First-principles data

Task: estimate the RPBE result for the orthorhombic dicobalt silicide (013) surface.
Answer: Ead of H using RPBE -0.59 eV, *OH adsorption energy ΔE from RPBE -0.18 eV and relative adsorption energy Ead(H) − Ead(OH) at the RPBE level -0.41 eV

Task: estimate the RPBE result for the Pd₁₂Sn₃Ta (001) surface (P4/mmm, no. 123).
Answer: Ead of H using RPBE -0.10 eV